Calculated properties

Task: estimate the r2SCAN+rVV10 result for CuPF6 (space group R-3).
Answer: E_form -2.4 eV atom⁻¹